We ran HSE06 on a Si vacancy near the interface of nitrided SiO2 on the polar faces of 4H-SiC (1.3 Å into the 4H-SiC from interface 2, the C face, (000-1), of 4H-SiC against nitrided SiO2, at a site bonded to 2 C + 2 N) (remark: one site in one model; includes a wider rearrangement of the stack; this method missed its lab check) and found that its E_opt(-1 → -2) above EV of 4H-SiC is 3.62 eV, its reorganisation energy released in charge state -2 after vertical charge transition from -1 is 0.61 eV, its E_opt(-2 → -1) above EV of 4H-SiC is 2.39 eV, its reorganisation energy released in charge state -1 after vertical charge transition from -2 is 0.62 eV and its configuration coordinate displacement ΔQ for the -1/-2 transition is 1.3 amu^½ Å.